First-principles data

SCAN predicts that orthorhombic Zr2PtPd in Cmmm, No. 65 has a density of states within about 0.2 eV of the Fermi energy of 1.010 states/eV per atom and a mean Fermi velocity ⟨vF⟩ of 4.443 10⁵ m/s.